Computed values

vdW-DF gives K3BAsP in Cc a direction-averaged hole mass mh (harmonic mean) of 1.185 mₑ and an enthalpy of mixing ΔH_mix from the C2/c end members K₃BP₂ and K₃BAs₂ of 0.245 meV/atom.

PBEsol predicts that Y₂Sc₂InN₅ in R3m, rhombohedral has a direction-averaged hole mass mh (harmonic mean) of 0.415 mₑ, a G_VRH of 116.9 GPa, a modulus of elasticity (Hill average) of 290.1 GPa, a second-order elastic constant C11 of 358.3 GPa and a second-order elastic constant C12 of 107.8 GPa.

mBJ predicts that Li₂PbGeTe₄ in I4̄2m, tetragonal has a direction-averaged hole mass mh (harmonic mean) of 0.500 mₑ.

AM05 predicts that Rb₂SiH₆ in Fm3̄m, cubic has a direction-averaged hole mass mh (harmonic mean) of 1.299 mₑ, a G_VRH of 10.33 GPa, a modulus of elasticity (Hill average) of 25.71 GPa, a second-order elastic constant C11 of 30.83 GPa and a second-order elastic constant C12 of 9.75 GPa.

r2SCAN predicts that K2CdSnS4 in I-42m has a direction-averaged hole mass mh (harmonic mean) of 1.146 mₑ.

HLE17 gives RbGaSbH in P3m1, trigonal (remark: doubtful) a direction-averaged hole mass mh (harmonic mean) of 0.140 mₑ.

WC predicts that Al₃AsSb₂ in I4̄m2, tetragonal has a direction-averaged hole mass mh (harmonic mean) of 0.184 mₑ.

PBEsol gives ordered Sc₀.₂₅Ga₀.₅Al₀.₂₅N in R3̄m, rhombohedral a direction-averaged hole mass mh (harmonic mean) of 0.700 mₑ, a G_VRH of 136.8 GPa, a modulus of elasticity (Hill average) of 343.1 GPa, a second-order elastic constant C11 of 470.8 GPa and a second-order elastic constant C12 of 133.2 GPa.